Ba-doped m-HfO₂ (P21/c), 6.25 cat% Ba, with 3.12% compensating O vacancies, stress-free, Hf₃₀Ba₂O₆₂ SQS supercell, one configuration by HSE06 on r2SCAN+rVV10 geometries (remark: not checked against measurements) => highest occupied level relative to that of the polar Pca2_1 phase, aligned at the anions -0.06 eV, conduction band minimum relative to that of the polar Pca21 phase (aligned at the anions) -0.33 eV